{"compound": "Si", "system": "Sb–vacancy pair (E center), total spin moment of 0 μB in the +1 charge state and 1 μB in the 0 charge state", "method": "r2SCAN meta-GGA", "remark": "the spin is unsure; this method missed its lab check", "E(+1/0) - E_VBM [eV]": 0.03, "E_CBM - E(+1/0) [eV]": 0.74}
{"compound": "gaseous BCl2I", "system": "name: dichloroiodoborane", "method": "ωB97X-D3(BJ)", "B–Cl interatomic distance (central atom to ligand) [angstrom]": 1.735, "distance between the boron and iodine atoms [angstrom]": 2.108, "bond angle ∠(Cl–B–Cl) [deg]": 120, "angle subtended at B by Cl and I [deg]": 120}
{"compound": "HfCl₄(ads) on clean Mo(110)", "system": "molecular adsorption, coverage 0.89 nm⁻²", "method": "r2SCAN+rVV10", "net atoms-in-molecules (Bader) charge on the adsorbate [e]": -1.01, "adsorbate-induced work-function shift, Δφ [eV]": -0.43}
{"compound": "the reaction CH2C(CH2)CHO* + O* → CH2C(CH2)CO* + OH* on Ru(0001)", "method": "RPBE//rev-vdW-DF2", "E_act vs. separately adsorbed reactants [eV]": 1.55}
{"compound": "bare Co(0001) slab", "system": "bis(cyclopentadienyl)cobalt adsorbed on a full inhibitor layer of aniline (bound by aniline → C6H6N* + ½ H2; 2.0 per nm²), 1.47 nm² supercell", "method": "r2SCAN+rVV10", "remark": "the inhibitors move aside, over an unknown barrier", "shortest hydrogen–cobalt distance, from the molecule to the surface [angstrom]": 2.74, "height of the precursor Co atom above the topmost heavy atom of the undisturbed layer [angstrom]": 2.8, "Bader charge of the adsorbate [e]": 0.06}
{"compound": "gas-phase dissociative ionization e⁻ + GeF4(NMe3) → GeF3(NMe3) + F⁺ + 2 e⁻", "method": "B2GP-PLYP-D3(BJ)//ωB97X-D3(BJ)", "remark": "not checked against measurements", "thermodynamic energy threshold E_thr at 0 K [eV]": 22.66}
{"compound": "pair of neutral Tc and Pt atoms in vacuum", "system": "lowest-lying state found, rV(r)/(Z_1Z_2) in atomic units", "method": "scalar-relativistic r2SCAN", "remark": "not checked against measurements", "screening function of the repulsive pair potential at 0.4 Å": 0.0632, "screening function of the repulsive pair potential at 0.45 Å": 0.0494, "screening function of the repulsive pair potential at 0.5 Å": 0.0390, "screening function of the repulsive pair potential at 0.6 Å": 0.0254, "screening function of the repulsive pair potential at 0.7 Å": 0.0171, "screening function of the repulsive pair potential at 0.8 Å": 0.0114}
{"compound": "zinc-blende BP", "space_group": "F-43m", "system": "Sn on P's site, charge -1, no free-carrier scattering", "method": "r2SCAN + T-matrix and Boltzmann transport", "remark": "this method missed its lab check on dopants that give free carriers", "defect concentration nd that lowers κL by 10% at 300 K [cm⁻³]": 9.9e+17, "defect concentration nd that lowers κL by 50% at 300 K [cm⁻³]": 2.9e+19}
{"compound": "removal of one neutral OH fragment from the free AsO(OH)₂⁻ ion to leave AsO(OH)⁻", "method": "ωB97M-V//ωB97X-D3(BJ)", "remark": "not checked against measurements", "energy of dissociation at 0 K [eV]": 3.96}
{"compound": "non-crystalline silicon oxycarbide containing 9 atom % C but no H (simulation cell Si₄₂C₁₀O₆₄)", "system": "reaction Si-C + NH3 → Si-NH2 + H-C of one molecule with one Si-C bond, minimum from a search over such bonds", "method": "r2SCAN on r2SCAN+rVV10 geometries", "remark": "the same calculation in r2SCAN+rVV10 missed its lab check on reaction energies; the glass is a bond-switching model", "overall reaction energy from the free gas molecule and guest-free glass to the product (negative if downhill) [eV]": -1.82}
{"compound": "pair of neutral Kr and Rb atoms in vacuum", "system": "lowest electronic state found, relative to the separated-atom limit", "method": "scalar-relativistic MP2", "remark": "not checked against measurements", "potential energy of interaction with the atoms 1.3 Å apart [eV]": 69.63, "potential energy of interaction with the atoms 1.4 Å apart [eV]": 51.05, "potential energy of interaction with the atoms 1.5 Å apart [eV]": 37.86, "potential energy of interaction with the atoms 1.6 Å apart [eV]": 27.92, "potential energy of interaction with the atoms 1.8 Å apart [eV]": 15.22, "potential energy of interaction with the atoms 2 Å apart [eV]": 8.197}
{"compound": "α-cristobalite SiO₂(101) slab terminated by 4.9 single Si–OH groups per nm² of surface", "system": "etch step (*O)3SiF + SF4(g) → (*O)2SiF2 + *OSF3 (SF4 breaking the Si-O back bond), 1.63 nm² surface cell", "method": "HSE06-D3(BJ)//r2SCAN+rVV10", "calculated initial thin-slab band gap including surface states [eV]": 7.75, "E_HOMO − E_vac of the slab before reaction [eV]": -9.15, "slab LUMO energy vs. vacuum before the reaction step [eV]": -1.40, "calculated thin-slab energy gap at the reaction saddle point, taking surface states into account [eV]": 6.14, "calculated band gap of the thin slab with adsorbed products, including surface states [eV]": 6.79}
{"compound": "B at the Σ3 (112)[1-10] symmetric tilt grain boundary in bcc W", "system": "one solute atom per 0.74 nm²", "method": "RPBE", "remark": "only its sign in r2SCAN was checked against measurements", "ΔW_sep per solute atom (Rice-Wang), solute at the most stable site of either fracture surface, negative for embrittlement [eV]": -0.93}
{"compound": "Si₂Cl₆ adsorbed on the clean α-Al₂O₃(0001) surface", "system": "molecular adsorption, coverage 0.73 nm⁻²", "method": "RPBE-D3//r2SCAN+rVV10", "remark": "not checked against measurements; at best metastable, as a reacted form is lower in r2SCAN+rVV10", "ΔE_ads (negative means binding) [eV]": -0.86}
{"compound": "rutile GeO₂", "system": "F at the O position complexed with N at the O position, charge 0, atom: N with 3 Ge at 1.81 to 1.85 Å, part of the defect", "method": "r2SCAN ΔSCF", "remark": "such values missed their lab check", "N 1s core-level shift with respect to N_O in the -1 charge state [eV]": 0.78, "initial-state contribution to the N 1s core-level shift relative to substitutional N on the O site in charge state -1 [eV]": 0.77, "N 1s XPS shift due to final-state effects (referenced to nitrogen substituting for oxygen in the -1 charge state) [eV]": 0.01}
{"compound": "AlN", "system": "P at the Al position, charge -1, spin 1/2, about Cs symmetry, nucleus: Al with 4 N at 1.88 to 1.90 Å, 5.03 Å from the atom with the most spin, mean of 2 alike", "method": "PBEsol on HSE06 geometries", "remark": "this charge is never the stable one", "e²qQ/h of ²⁷Al [MHz]": 1.56, "∫(ρ↑ − ρ↓) dV over the atom's Voronoi cell [electrons]": 0.003}
{"compound": "gas-phase dissociative electron attachment e⁻ + Nb(NMe2)4 → Nb(NMe2)3⁻ + NMe2", "method": "ωB97M-V//ωB97X-D3(BJ)", "remark": "not checked against measurements; a ground state's spin is unsure", "thermodynamic energy threshold E_thr at 0 K [eV]": 3.36}
{"compound": "Nb on W's site in free-standing monolayer WSSe (Janus 2H)", "method": "HSE06 hybrid DFT", "remark": "the spin is unsure; such sites, shapes and spins missed their lab check", "net magnetic moment from spin at q = +1 [μB]": 2}
{"compound": "cleavage of Ti(CH₃)F₃* into TiF₃* and CH₃* on γ-TiAl(110) terminated by Al", "method": "harmonic transition-state theory on r2SCAN+rVV10//rev-vdW-DF2", "remark": "the same calculation in rev-vdW-DF2 missed its lab check on barriers; the energy of spin polarization is rev-vdW-DF2's; the slab's lower magnetic state isn't used", "base-10 logarithm of the per-site reverse rate constant in s⁻¹ at 300 °C and unit coverages": 10.2}
{"compound": "BH₂OC(CF₃)(CHC(CF₃)(O))(a) → BHOC(CF₃)(CHC(CF₃)(O))(a) + H(a) on rhodium(211)", "method": "rev-vdW-DF2", "remark": "this method missed its lab check", "transition-state energy relative to the adsorbed reactant [eV]": 0.18, "ETS − E(gas-phase reactant) [eV]": -2.70}
{"compound": "gallium zinc oxide (amorphous, 1 Ga per 1 Zn)", "system": "O atom (neighbours Ga at 1.92 Å (which has 4 O), Ga at 1.96 Å (3 O), Zn at 1.97 Å (4 O), Zn at 2.07 Å (4 O); 3.31 Å from the defect) at an O vacancy (charge +1; the missing O was bonded to 2 Ga and 1 Zn; nearest metals Ga at 1.9 Å, Zn at 1.9 Å, Ga at 2.5 Å, Zn at 3.0 Å and Ga at 3.4 Å)", "method": "LAK on r2SCAN geometries", "remark": "a learned potential made the glass; this form is never the stable one in HSE06", "s-like net spin within the atom's PAW radius [electrons]": 0.006, "p spin population ρp inside the atom's PAW sphere [electrons]": 0.055}
{"compound": "a-InGaZnO (In:Ga:Zn = 3:1:1)", "system": "O atom (neighbours In at 2.10 Å (which has 4 O), In at 2.24 Å (6 O), In at 2.42 Å (6 O), In at 2.50 Å (6 O); 3.35 Å from the defect) at an O vacancy (charge +1; the missing O was bonded to 4 In; nearest metals In at 2.1 Å, In at 2.2 Å, In at 2.6 Å, In at 2.6 Å and In at 3.7 Å)", "method": "r2SCAN meta-GGA", "remark": "a learned potential made the glass; it may ionize in a larger cell; this form is never the stable one in HSE06", "s-like net spin within the atom's PAW radius [electrons]": 0.004, "p spin population ρp inside the atom's PAW sphere [electrons]": 0.049}
{"compound": "β-Si₃N₄", "system": "Mg at the Si position, total spin moment of 1 μB in the -1 charge state and 0 μB in the -2 charge state", "method": "r2SCAN meta-GGA", "remark": "from an extrapolated curve; such barriers missed their lab check, and real ones can be far lower", "classical h⁺ capture barrier (CCD curve crossing, q_initial = -2) [eV]": 0.05, "Eb (Marcus), hole capture, q = -2 [eV]": 0.02}
{"compound": "InGaZnO₄ in a low-density amorphous state at 5.53 g/cm³", "system": "In atom (neighbours O at 2.08, 2.12, 2.13, 2.15 and 2.25 Å; nearest metal Zn at 2.95 Å; 6.61 Å from the defect) at an O vacancy holding one H (charge 0; as H on metal; the missing O was bonded to 1 In, 1 Ga and 1 Zn; nearest metals Zn at 1.8 Å, In at 2.4 Å, Ga at 2.8 Å, In at 3.2 Å and Zn at 3.4 Å)", "method": "HSE06 on r2SCAN geometries", "remark": "not checked against measurements; a learned potential made the glass; it may ionize in a larger cell; this method's Ga and In couplings were 30 to 70% too small in two measured radicals; the isotropic part lacks core polarization; this form is never the stable one in HSE06", "¹¹⁵In Fermi contact hyperfine coupling [MHz]": 36.6, "smallest-magnitude eigenvalue of the In-115 hyperfine matrix [MHz]": 36.4, "¹¹⁵In A-tensor principal value (middle by absolute value) [MHz]": 36.5, "¹¹⁵In A-tensor principal value (largest by absolute value) [MHz]": 37.0}